According to RPBE, a 6-atom Fe cluster on Cu(100) (lowest form found, unreacted with the surface) (remark: the same calculation in r2SCAN+rVV10 missed its lab check; rests on an intact structure that is metastable against reacting with the surface) has an energy gain per atom on clustering of isolated adatoms (positive if clustering is favorable) of 0.80 eV, an adatom detachment energy (one atom, final state an isolated adatom) of 0.73 eV, an E_form per atom (vs. bulk metal) of 0.98 eV, a binding energy per atom relative to free atoms (positive = bound) of 3.29 eV, a fragmentation energy, N → 4 + 2 atoms, both fragments adsorbed of 0.83 eV and a fragmentation energy, N → 3 + 3 atoms, both fragments adsorbed of 1.12 eV.
At the ωB97M-V/SMD//B3LYP-D4 level, the aqueous cleavage of the Si-O bond of SiF3-OHf(OH)3 (a cluster model of a silicate of Hf) by H3PO4 (3 further explicit waters, etchant at 1 mol/L, associative path) (remark: this method missed its lab check; includes the metal's uptake of water; the metal may hold too few waters; forms with a further bridge, which can be much lower, were left out) shows a reactant-complex free energy at 25 °C, referenced to the free reactants of -63.2 kJ/mol, a G_rel of the 1st TS (forming Si–O bond, 25 °C, zero at separated reactants) of -38.3 kJ/mol, a free-energy difference at 25 °C (first intermediate, an adduct, minus separated reactants) of -62.0 kJ/mol, a relative free energy of the second transition structure (H transfer) at 25 °C, with the sum of the isolated reactants set to zero of -22.3 kJ/mol, a relative Gibbs energy of the adduct INT2 (25 °C, separated reactants as zero) of -42.2 kJ/mol and a TS3 free energy vs. free reactants (Si-O bond rupture, 25 °C) of -8.9 kJ/mol.
According to transition-state theory with Eckart tunneling on CCSD(T)//ωB97X-D3(BJ), the gas-phase reaction SiCl2F2 + HF → SiClF3 + HCl (remark: the same calculation in ωB97M-V missed its lab check on rates) has a log10 of the high-pressure-limit rate constant (cm³ molecule⁻¹ s⁻¹) at 100 °C of -29.6, a log10 of the high-pressure-limit rate constant (cm³ molecule⁻¹ s⁻¹) at 200 °C of -26.1, a log10 of the high-pressure-limit rate constant (cm³ molecule⁻¹ s⁻¹) at 300 °C of -23.8 and a log10 of the high-pressure-limit rate constant (cm³ molecule⁻¹ s⁻¹) at 400 °C of -22.1.
According to r²SCAN, a free-standing 1.16 nm thick (111) film of TiAl (space group P4/mmm) (indices of the four-atom cell, 5 atomic layers) (remark: magnetic here, unlike the bulk, perhaps spuriously) has a separation of atomic planes 1 and 2 from the top after relaxation of 2.305 Å, a separation of atomic planes 2 and 3 from the top after relaxation of 2.314 Å and a separation of atomic planes 3 and 4 from the top after relaxation of 2.314 Å.